PBEsol run on α-cristobalite SiO2(101) with a single-silanol density of 4.9 nm⁻², band of the skeletal bend at C bonded to three C and Ru (mixed with the symmetric Ru-C stretch of C bonded to three C and Ru; C-C stretch of CH3 bonded to C; the 2nd highest in wavenumber of 4 such; one mode per cell) at the reacting site after the step O-H* + Ru(EtCp)(dmpd) → O-Ru(dmpd)* + EtCpH (dmpd = 2,4-dimethylpentadienyl), 1.6 nm² surface cell (remark: not checked against measurements; the product may have lower forms) finished: absolute IR intensity A per cell (E-field perpendicular to the surface) = 1.1 km/mol